DFT results

| compound | symmetry | theory | modulus of rigidity [GPa] | elastic modulus [GPa] |
|---|---|---|---|---|
| cubic Na4Zn3V3O12Cl | P-43n | r²SCAN | 14 | 37 |
| triclinic Mg2Fe3Si3N8 | P1 | r²SCAN | 89 | 231 |
| rhombohedral Ag2Mg2CdSe4 | R-3m | r²SCAN+rVV10 | 31 | 82 |
| rhombohedral Ni2O3 | R-3c | r²SCAN+U | 82 | 216 |
| rhombohedral LiCaPdAgSb2 | R3m | PBEsol | 17 | 46 |
| orthorhombic Cd4TeSe3 | Pmm2 | r²SCAN+rVV10 | 14 | 39 |
| orthorhombic Li2MgTiO4 | Pmn2_1 | r²SCAN | 39 | 101 |
| cubic Hf6InSb | Pm-3 | r²SCAN | 44 | 117 |